compound, space group, case, method, vacuum work function [eV]
Sc2VC2, "C2/c, No. 15", "(0 1 0) surface plane, film thickness 9.7 Å", DFT (PBEsol), 2.91